Crystal; Symmetry; Method; Remark; Total magnetic moment per atom [μB/atom]
triclinic sodium manganese aluminum fluoride (Na5Mn2AlF12); #2; r²SCANh; -; 0.00
monoclinic Ca2Hf2TiSn3O14; #9; DFT-r2SCAN; -; 0.00
rhombohedral CuGeSi3As3; #160; DFT-r2SCAN; -; 0.00
monoclinic zinc manganese iron nitride (ZnMn4FeN6); #12; DFT-r2SCAN; -; 0.00
orthorhombic potassium zinc aluminum phosphide (KZnAl2P3); #40; DFT-r2SCAN; -; 0.00
cubic RaAu intermetallic; #221; DFT-r2SCAN; -; 0.00
hexagonal rubidium yttrium telluride (RbYTe2); #194; DFT-r2SCAN; -; 0.00
tetragonal ordered In0.8Ga0.2; #87; r²SCAN+rVV10; -; 0.00
orthorhombic tantalum copper silicide (TaCuSi); #62; DFT-r2SCAN; -; 0.00
Be2(NH3)B2N2F4; P3; r²SCAN+rVV10; -; 0.00
tetragonal Sc2BC2; #139; DFT-r2SCAN; -; 0.00
orthorhombic titanium beryllium germanide (Ti3Be2Ge2); #71; DFT-r2SCAN; -; 0.00
tetragonal calcium lead telluride (CaPb4Te5); #139; r²SCAN+rVV10; -; 0.00
Zr4O5N2; Fmm2; DFT-r2SCAN; -; 0.00
monoclinic potassium aluminum vanadium oxide (K6AlVO6); #8; r²SCAN+U; the magnetic order is undecided; 0.14
ZnGaAlS4; I-4; DFT-r2SCAN; -; 0.00
cubic Sc2O3; #206; r²SCAN0; -; 0.00
rhombohedral strontium nitride (Sr3N); #167; DFT-r2SCAN; -; 0.00
orthorhombic CsKHg2Cd4Te7; #35; DFT-HSE06; -; 0.00
hexagonal cesium neodymium oxide (CsNdO2); #194; r²SCAN+rVV10; 4f moments left out; 0.00
monoclinic potassium cobalt oxide (KCoO2); #14; r²SCAN+U+rVV10; -; 0.00
tetragonal CaFe2Co2 intermetallic; #139; DFT-r2SCAN; -; 1.71
rhombohedral sodium zinc bromide (NaZnBr3); #148; DFT-r2SCAN; -; 0.00
monoclinic (OF2)(SF6); #4; r²SCAN+rVV10; -; 0.00